First-principles data

Q: What does r2SCAN with HSE06 band edges give for N vacancy in GaAlN2 (I-42d)?
A: The transition level ε(3+/2+) measured from the VBM is 0.51 eV, the transition level ε(3+/2+) measured down from the CBM is 3.72 eV, the transition level ε(2+/+) measured from the VBM is 0.69 eV, the transition level ε(2+/+) measured down from the CBM is 3.54 eV, the transition level ε(+/0) measured from the VBM is 3.48 eV and the transition level ε(+/0) measured down from the CBM is 0.75 eV.

Task: estimate the PBE0 result for Zr on the La site neighboring a H interstitial defect (Zr_La–H_i) in A-type La2O3.
Answer: transition level ε(2+/0) measured from the VBM 3.75 eV and transition level ε(0/2-) measured from the VBM 5.27 eV

Task: estimate the PBE0 result for Ca on the Zr site neighboring Sc on the Zr site (CaZr–ScZr) in monoclinic ZrO2 (P21/c) (remark: the host may rearrange around Ca_Zr–Sc_Zr(-1)).
Answer: transition level ε(-/3-) measured from the VBM 2.01 eV

Q: What does r2SCAN with HSE06 band edges give for interstitial O in columbite-type MgV2O6 (Pbcn) (remark: further charges may be stable)?
A: The transition level ε(2+/+) measured from the VBM is 1.01 eV, the transition level ε(2+/+) measured down from the CBM is 2.55 eV, the transition level ε(+/0) measured from the VBM is 1.55 eV and the transition level ε(+/0) measured down from the CBM is 2.01 eV.

Task: estimate the r2SCAN with HSE06 band edges result for the P vacancy (VP) in MgSiP2 (Pna21) (site 4a at 0.1 0.15 0.4) (remark: further charges may be stable).
Answer: transition level ε(3+/2+) measured from the VBM 0.42 eV, transition level ε(3+/2+) measured down from the CBM 2.12 eV, transition level ε(2+/+) measured from the VBM 0.51 eV, transition level ε(2+/+) measured down from the CBM 2.04 eV, transition level ε(+/0) measured from the VBM 1.18 eV and transition level ε(+/0) measured down from the CBM 1.37 eV

Task: estimate the DD-RSH-CAM result for F on the Se site (FSe) in Te2Se (P63mc).
Answer: transition level ε(+/0) measured from the VBM 0.70 eV and transition level ε(+/0) measured down from the CBM 0.00 eV

Q: What does HSE06 give for F on Te's site in HgCd2Te2Se (Cmc21)?
A: The transition level ε(+/0) measured from the VBM is 1.01 eV and the transition level ε(+/0) measured down from the CBM is 0.00 eV.

Task: estimate the r2SCAN result for Al on the Ti site neighboring Mg on the Ti site (AlTi–MgTi) in anatase (TiO2) (remark: the host may rearrange around Al_Ti–Mg_Ti(+1); a lower state of Al_Ti–Mg_Ti(+1) may be missing; the host may rearrange around Al_Ti–Mg_Ti(0)).
Answer: transition level ε(+/0) measured from the VBM -0.39 eV

Task: estimate the DD-RSH-CAM result for As on the Se site (AsSe) in PdSe2 (P21/c).
Answer: transition level ε(+/0) measured from the VBM 0.07 eV, transition level ε(+/0) measured down from the CBM 1.00 eV, transition level ε(0/-) measured from the VBM 0.42 eV and transition level ε(0/-) measured down from the CBM 0.65 eV

Task: estimate the HSE06 result for N on O's site in alpha-quartz SiO2 (P3221).
Answer: transition level ε(+/0) measured from the VBM 1.31 eV, transition level ε(+/0) measured down from the CBM 6.50 eV, transition level ε(0/-) measured from the VBM 3.75 eV and transition level ε(0/-) measured down from the CBM 4.06 eV

Q: What does HSE06 give for the N vacancy (VN) in BeAl2SiN4 (I-42m)?
A: The transition level ε(3+/2+) measured from the VBM is 0.81 eV, the transition level ε(3+/2+) measured down from the CBM is 3.88 eV, the transition level ε(2+/+) measured from the VBM is 0.92 eV, the transition level ε(2+/+) measured down from the CBM is 3.77 eV, the transition level ε(+/0) measured from the VBM is 4.16 eV and the transition level ε(+/0) measured down from the CBM is 0.53 eV.

Task: estimate the DD-RSH-CAM result for a K interstitial defect (K_i) in ZnInGaO4 (R3m).
Answer: transition level ε(+/0) measured from the VBM 4.44 eV and transition level ε(+/0) measured down from the CBM 0.03 eV

Task: estimate the r2SCAN with HSE06 band edges result for Cu vacancy in Cu2Ga2Se3S (C2).
Answer: transition level ε(0/-) measured from the VBM 0.05 eV and transition level ε(0/-) measured down from the CBM 1.49 eV

Task: estimate the r2SCAN with HSE06 band edges result for the B vacancy (VB) in BaZr(BO3)2 (R-3).
Answer: transition level ε(-/3-) measured from the VBM 2.58 eV and transition level ε(-/3-) measured down from the CBM 3.47 eV

Task: estimate the r2SCAN with HSE06 band edges result for O on N's site in ScAlN2 (Pmc21) (site 2b at 0.5 0.36 0.1).
Answer: transition level ε(+/0) measured from the VBM 3.50 eV and transition level ε(+/0) measured down from the CBM 0.72 eV

Q: What does PBE0 give for C on the O site neighboring Zr on the Al site (CO–ZrAl) in α-Al2O3 (R-3c) (remark: C_O–Zr_Al(+5) may not be converged; C_O–Zr_Al(+4) may not be converged; the host may rearrange around C_O–Zr_Al(+4); the host may rearrange around C_O–Zr_Al(+5))?
A: The transition level ε(5+/4+) measured from the VBM is 1.67 eV.

Q: What does r2SCAN+rVV10 with HSE06 band edges give for Ba vacancy in Ba3Al3As5 (R-3c) (site 12c at 0 0 0.1)?
A: The transition level ε(0/-) measured from the VBM is 0.07 eV, the transition level ε(0/-) measured down from the CBM is 1.88 eV, the transition level ε(-/2-) measured from the VBM is 0.31 eV and the transition level ε(-/2-) measured down from the CBM is 1.64 eV.

Task: estimate the HSE06 result for Cu vacancy in SrCuScSe2S (Cmcm).
Answer: transition level ε(0/-) measured from the VBM 0.02 eV and transition level ε(0/-) measured down from the CBM 1.59 eV

Q: What does HSE06 give for V on Mg's site in wurtzite-derived Mg2SbN3 (Cmc21) (remark: further charges may be stable)?
A: The transition level ε(3+/2+) measured from the VBM is 0.18 eV, the transition level ε(3+/2+) measured down from the CBM is 2.53 eV, the transition level ε(2+/+) measured from the VBM is 1.16 eV and the transition level ε(2+/+) measured down from the CBM is 1.54 eV.

Q: What does HSE06 give for N on the O site (NO) in orthorhombic Zr2WO4(PO4)2 (site 8d at 0.07 0.35 0.87)?
A: The transition level ε(2+/+) measured from the VBM is 0.98 eV, the transition level ε(2+/+) measured down from the CBM is 4.30 eV, the transition level ε(+/0) measured from the VBM is 1.27 eV, the transition level ε(+/0) measured down from the CBM is 4.01 eV, the transition level ε(0/-) measured from the VBM is 2.00 eV and the transition level ε(0/-) measured down from the CBM is 3.28 eV.

Task: estimate the HSE06 result for Zr on the Y site (ZrY) in YIn3S6 (P21/m) (remark: further charges may be stable).
Answer: transition level ε(+/0) measured from the VBM 1.98 eV and transition level ε(+/0) measured down from the CBM 0.00 eV

Q: What does HSE06 give for Sb on the Sn site (SbSn) in MgSn2O3 (Pnma) (site 4c at 0.36 0.25 0.83) (remark: further charges may be stable)?
A: The transition level ε(+/-) measured from the VBM is 1.28 eV, the transition level ε(+/-) measured down from the CBM is 0.35 eV, the transition level ε(-/3-) measured from the VBM is 1.42 eV and the transition level ε(-/3-) measured down from the CBM is 0.20 eV.

Q: What does r2SCAN with HSE06 band edges give for As on the Se site (AsSe) in marcasite-type FeSe2 (remark: further charges may be stable)?
A: The transition level ε(0/-) measured from the VBM is 0.64 eV and the transition level ε(0/-) measured down from the CBM is 0.95 eV.

Task: estimate the r2SCAN+rVV10 with HSE06 band edges result for an O antisite on the Te site (OTe) in Ba2OTe (P4/nmm).
Answer: transition level ε(+/0) measured from the VBM 0.30 eV and transition level ε(+/0) measured down from the CBM 2.30 eV

Q: What does HSE06 give for O vacancy in AgAuO2 (P21/c)?
A: The transition level ε(0/-) measured from the VBM is 1.32 eV, the transition level ε(0/-) measured down from the CBM is 0.49 eV, the transition level ε(-/2-) measured from the VBM is 1.77 eV and the transition level ε(-/2-) measured down from the CBM is 0.05 eV.

Task: estimate the r2SCAN+rVV10 with HSE06 band edges result for Fe on Mo's site in 2H-MoSe2 (P63/mmc).
Answer: transition level ε(+/0) measured from the VBM 0.29 eV, transition level ε(+/0) measured down from the CBM 1.10 eV, transition level ε(0/-) measured from the VBM 0.75 eV, transition level ε(0/-) measured down from the CBM 0.65 eV, transition level ε(-/2-) measured from the VBM 1.17 eV and transition level ε(-/2-) measured down from the CBM 0.22 eV

Q: What does r2SCAN+rVV10 with HSE06 band edges give for a Fe interstitial defect (Fe_i) in 2H-MoS2 (P63/mmc)?
A: The transition level ε(-/2-) measured from the VBM is 1.38 eV and the transition level ε(-/2-) measured down from the CBM is 0.10 eV.

Task: estimate the HSE06 result for Hf on the Y site (HfY) in Y2(CN2)3 (C2/m).
Answer: transition level ε(+/0) measured from the VBM 3.46 eV, transition level ε(+/0) measured down from the CBM 0.11 eV, transition level ε(0/-) measured from the VBM 3.52 eV and transition level ε(0/-) measured down from the CBM 0.05 eV

Task: estimate the r2SCAN with HSE06 band edges result for a H interstitial defect (H_i) in Sr2BN2F (Pnma).
Answer: transition level ε(+/-) measured from the VBM 2.19 eV and transition level ε(+/-) measured down from the CBM 1.55 eV

Q: What does HSE06 give for Si on Al's site in BaAl4S7 (Pmn21) (site 4b at 0.12 0.67 0.4)?
A: The transition level ε(+/-) measured from the VBM is 3.16 eV and the transition level ε(+/-) measured down from the CBM is 0.99 eV.

Task: estimate the r2SCAN with HSE06 band edges result for Al on the Mg site (AlMg) in double perovskite Ba2MgWO6 (Fm-3m) (remark: further charges may be stable).
Answer: transition level ε(+/0) measured from the VBM 3.78 eV and transition level ε(+/0) measured down from the CBM 0.54 eV

Q: What does r2SCAN with HSE06 band edges give for Sb on the Mo site (SbMo) in Mo2O4(P2O7) (Pnma) (site 4c at -0.0 0.25 0.22)?
A: The transition level ε(2+/+) measured from the VBM is 1.02 eV, the transition level ε(2+/+) measured down from the CBM is 3.19 eV, the transition level ε(+/0) measured from the VBM is 1.76 eV, the transition level ε(+/0) measured down from the CBM is 2.46 eV, the transition level ε(0/-) measured from the VBM is 2.77 eV and the transition level ε(0/-) measured down from the CBM is 1.45 eV.